| Compound | Symmetry | Theory | Bulk modulus B [GPa] |
|---|---|---|---|
| monoclinic CoTaTe₂ | #14 | r2SCAN+rVV10 | 41 |